Q: What does PET-MAD-S 1.6 (machine-learned potential) give for In4Al2PN5 (P3m1)?
A: The shear modulus (VRH average) is 54.74 GPa, the Hill Young's modulus E_H is 144.4 GPa, the single-crystal elastic constant C11 is 192.7 GPa, the single-crystal elastic constant C12 is 95.98 GPa, the single-crystal elastic constant C13 is 89.54 GPa and the single-crystal elastic constant C33 is 271.3 GPa.

Q: What does DFT (PBEsol) give for Ba₂GaNbO₆ (No. 225)?
A: The shear modulus (VRH average) is 89.83 GPa, the Hill Young's modulus E_H is 228.4 GPa, the single-crystal elastic constant C11 is 255.7 GPa, the single-crystal elastic constant C12 is 122.1 GPa and the single-crystal elastic constant C44 is 109.5 GPa.